- WMo3Se8 (P-6m2): the Wannier-Mott model (on r2SCAN's masses and permittivity) (remark: by the Wannier-Mott model) theoretical excitonic binding energy entering the optical bandgap 0.04 eV
- ZnBe₂Se₃ (Cc): the Wannier-Mott model (on r2SCAN's masses and permittivity) (remark: by the Wannier-Mott model) theoretical excitonic binding energy entering the optical bandgap 0.12 eV
- MgCd₂Se₃ (Imm2): the Wannier-Mott model (on r2SCAN's masses and permittivity) (remark: by the Wannier-Mott model) theoretical excitonic binding energy entering the optical bandgap 0.05 eV
- Zn2AlO2N (Cmc21): the Wannier-Mott model (on r2SCAN's masses and permittivity) (remark: by the Wannier-Mott model) theoretical excitonic binding energy entering the optical bandgap 0.18 eV
- sodium silicide (C2/c): the Wannier-Mott model (on r2SCAN's masses and permittivity) (remark: by the Wannier-Mott model) theoretical excitonic binding energy entering the optical bandgap 0.05 eV
- RbZn4P3 (P4/mmm): the Wannier-Mott model (on r2SCAN's masses and permittivity) (remark: by the Wannier-Mott model) theoretical excitonic binding energy entering the optical bandgap 0.03 eV
- orthorhombic barium metasilicate: G0W0 with the Bethe-Salpeter equation (from r2SCAN) theoretical excitonic binding energy entering the optical bandgap 0.73 eV
- Sr₂La₂O₅ (Cmce): G0W0 with the Bethe-Salpeter equation (from r2SCAN) theoretical excitonic binding energy entering the optical bandgap 0.53 eV
- Sc₂SeS₂ (Fddd): the Wannier-Mott model (on r2SCAN's masses and permittivity) (remark: by the Wannier-Mott model) theoretical excitonic binding energy entering the optical bandgap 0.05 eV
- LaAuS₂ (Pbcm): the Wannier-Mott model (on r2SCAN's masses and permittivity) (remark: by the Wannier-Mott model) theoretical excitonic binding energy entering the optical bandgap 0.09 eV
- 6H-silicon carbide: the Wannier-Mott model (on r2SCAN's masses and permittivity) (remark: by the Wannier-Mott model) theoretical excitonic binding energy entering the optical bandgap 0.09 eV
- rock-salt magnesium selenide: the Wannier-Mott model (on r2SCAN's masses and permittivity) (remark: by the Wannier-Mott model) theoretical excitonic binding energy entering the optical bandgap 0.05 eV
- Cu₂InBSe₄ (I4̄): the Wannier-Mott model (on r2SCAN's masses and permittivity) (remark: by the Wannier-Mott model) theoretical excitonic binding energy entering the optical bandgap 0.01 eV
- Ag2ZnSnTe4 (I-4): the Wannier-Mott model (on r2SCAN's masses and permittivity) (remark: by the Wannier-Mott model) theoretical excitonic binding energy entering the optical bandgap 0.00 eV
- Bi₂TeO₆ (Cmce): the Wannier-Mott model (on r2SCAN's masses and permittivity) (remark: by the Wannier-Mott model) theoretical excitonic binding energy entering the optical bandgap 0.22 eV
- YMoB4 (Pbam): the Wannier-Mott model (on r2SCAN's masses and permittivity) (remark: by the Wannier-Mott model) theoretical excitonic binding energy entering the optical bandgap 0.00 eV
- ZnAl₄As₄Se (R3m): the Wannier-Mott model (on r2SCAN's masses and permittivity) (remark: by the Wannier-Mott model) theoretical excitonic binding energy entering the optical bandgap 0.02 eV
- Bi2OSe2 (P4/nmm): the Wannier-Mott model (on r2SCAN's masses and permittivity) (remark: by the Wannier-Mott model) theoretical excitonic binding energy entering the optical bandgap 0.01 eV
- rutile tin dioxide (P4₂/mnm): the Wannier-Mott model (on r2SCAN's masses and permittivity) (remark: by the Wannier-Mott model) theoretical excitonic binding energy entering the optical bandgap 0.15 eV
- SnGeO₄ (Cmmm): the Wannier-Mott model (on r2SCAN's masses and permittivity) (remark: by the Wannier-Mott model) theoretical excitonic binding energy entering the optical bandgap 0.15 eV